Calculations on Hf5Nb3 [Pmmn, orthorhombic] with r²SCAN yield a mass per unit volume of 11.72 g cm⁻³, an energy above the convex hull of competing phases of 18 meV/atom, a cohesive energy per atom of 6.37 eV/atom and a DOS(EF) of 0.89 per eV per atom.
Calculations on β-B2O3 [Cmc21] with r2SCAN+rVV10 yield a total magnetic moment per atom of 0.00 Bohr magnetons per atom.